Calculated properties

Crystal  System  Method  Remark  Defect level (+2/+1) above E_V of a-In2O3 [eV]  Defect level (+2/0) above E_V of a-In2O3 [eV]
an O vacancy with 2 N in place of 2 O beside it near the interface of amorphous HfO2 on amorphous In2O3  0.6 Å into the amorphous In2O3 from interface 1  HISS  one site in one model; one charge is only metastable; the glass itself may hold the carrier; includes a wider rearrangement of the stack; an unsure charge correction; the same calculation in HSE06 missed its lab check  3.04  3.22